Calculated properties

- an O vacancy in amorphous InGaZnO4 (cooled at 3 K/ps), 168-atom sample no. 1: HSE06 (relaxed in HSE06) (remark: a learned potential made the glass; not checked against measurements; the highest saddle's energy is only estimated) activation energy for long-range migration out of the deepest trap site, charge +2 1.54 eV
- V_O in a-In-Ga-Zn-O (In:Ga:Zn = 2:3:1), 174-atom model no. 5: HISS (remark: a learned potential made the glass; not checked against measurements) activation energy for long-range migration out of the deepest trap site, charge +2 1.79 eV
- V_O in a-In-Ga-Zn-O (In:Ga:Zn = 10:1:1), 177-atom model no. 1: r²SCAN (remark: a learned potential made the glass; not checked against measurements) activation energy for long-range migration out of the deepest trap site, charge +2 1.18 eV
- hydrogen interstitial defect in a-Ga-Zn-O, Ga/Zn = 1/1, 162-atom model no. 2: DD-PBE0 (remark: a learned potential made the glass; the activation energy is too high, to judge by measurements) activation energy for long-range migration out of the deepest trap site, charge +1 1.28 eV
- H at an interstitial site in amorphous In-Ga-Zn oxide (In:Ga:Zn = 2:1:2 at. ratio), 161-atom model no. 4: HISS (remark: a learned potential made the glass; the activation energy is too high, to judge by measurements; corrected for the glass's own relaxation) activation energy for long-range migration out of the deepest trap site, charge +1 1.38 eV
- V_O in a-In-Ga-Zn-O (In:Ga:Zn = 4:1:1), sample mean: HISS (remark: a learned potential made the glass; not checked against measurements) activation energy for long-range migration out of the deepest trap site, charge +2 1.64 eV
- oxygen vacancy in amorphous mixed In–Ga oxide, metal ratio In:Ga = 1:1, 180-atom model no. 6: DD-PBE0 (remark: a learned potential made the glass; not checked against measurements) activation energy for long-range migration out of the deepest trap site, charge +2 1.53 eV
- an O vacancy in amorphous In-Ga-Zn oxide (In:Ga:Zn = 1:3:6), 154-atom sample no. 5: HSE06 (relaxed in HSE06) (remark: a learned potential made the glass; not checked against measurements) activation energy for long-range migration out of the deepest trap site, charge +2 1.54 eV